Task: estimate the LAK on r²SCAN geometries result for an O atom (bonded to 2 Ga; to 3 Ga without the defect; 2.70 Å from the defect) at an O vacancy (charge 0; the missing O was bonded to 3 Ga; nearest metals Ga at 1.5 Å, Ga at 1.8 Å, Ga at 2.4 Å, Zn at 3.2 Å and Ga at 3.5 Å) in amorphous Ga-Zn oxide (Ga:Zn = 5:1) (remark: such values missed their lab check; a learned potential made the glass).
Answer: C_Q (e²qQ/h) of ¹⁷O 5.44 MHz

Task: estimate the r²SCAN-D4//ωB97X-D3(BJ) result for the gas-phase dissociative ionization e⁻ + SePhCl → SePh⁺ + Cl + 2 e⁻ (remark: not checked against measurements).
Answer: thermodynamic threshold (T = 0 K) 10.58 eV

Q: What does r2SCAN meta-GGA give for an O atom (bonded to 3 In and 1 Zn; 2.65 Å from the defect) at an O vacancy with one H 4.1 Å away (charge +1; as H on metal; the missing O was bonded to 4 In; the metals nearest to the vacant site are In at 2.2 Å, In at 2.3 Å, In at 2.5 Å, In at 2.7 Å and Zn at 2.9 Å) in non-crystalline In-Zn oxide of metal composition In:Zn = 5:1 (remark: such values missed their lab check; a learned potential made the glass)?
A: The C_Q (e²qQ/h) of ¹⁷O is -1.89 MHz and the quadrupolar asymmetry parameter η$_Q$ is 0.85.

Task: estimate the PBE0-D3(BJ)//ωB97X-D3(BJ) result for the gas-phase oxidative addition NbCp(CO)3 + CH3OH → NbH(CH3O)Cp(CO)3 (remark: the same calculation in ωB97M-V missed its lab check on activation energies).
Answer: ΔH‡(298 K) relative to separated reactants on the singlet surface 31.9 kJ/mol

Task: estimate the HSE06 hybrid DFT result for substitutional Be on the Ga site paired with substitutional Ca on the Ga site (BeGa–CaGa) in GaN (charge -1, spin 1/2, about C1 symmetry, nucleus: Ca with 4 N at 2.20 to 2.25 Å, part of the defect, 2.25 Å from the atom with the most spin) (remark: the isotropic part lacks core polarization).
Answer: A$_{iso}$(⁴³Ca) -24.3 MHz and anisotropic ⁴³Ca hyperfine constant b (A∥ = a + 2b) -6.88 MHz

Q: What does r²SCAN on HSE06 geometries give for substitutional Cd (CdC) in cubic diamond (C) (charge state 0, S = 1, approximately C_3v symmetry)?
A: The sum of C atomic spin populations is 1.79 electrons and the sum of Cd atomic spin populations is 0.21 electrons.

Task: estimate the DD-PBE0 on HSE06 geometries result for interstitial Mn in zinc-blende SiGe in F-43m (an ordered alloy, charge +2, spin 5/2, about Td symmetry, nucleus: Si with 4 Ge at 2.40 Å, 4.63 Å from the atom with the most spin, mean of 12 alike).
Answer: atomic spin population (Voronoi partitioning) 0.008 electrons

Task: estimate the r2SCAN meta-GGA result for an O atom (bonded to 3 In and 1 Ga; 3.03 Å from the defect) at an O vacancy (charge +2; the missing O was bonded to 2 In and 1 Ga; nearest metals Ga at 2.3 Å, In at 2.5 Å, In at 2.5 Å, Ga at 2.6 Å and In at 2.9 Å) in amorphous In-Ga oxide (In:Ga = 3:1) (remark: not checked against measurements; a learned potential made the glass; without the cell's charged background, about 0.2 eV higher per unit of positive charge; with the core hole its sign may differ).
Answer: O 1s binding energy shift in the initial-state approximation, relative to the O mean in the pristine film 0.77 eV and initial-state contribution to the O 1s binding energy shift, referenced to the same atom with no defect present 0.04 eV